Calculated properties

## NiPd4O5 (P42/m), temperature: 300
HSE06 results
Γ_4ph/Γ_total of heat-carrying modes (300 K, BTE, HSE06): 8.1 %
phonon mean free path at which the normalized cumulative κL reaches 0.5 (BTE with HSE06, T = 300 K): 235.8 nm

## CuZnGe3P5 (P1)
HSE06 results
calculated band gap: 1.3 eV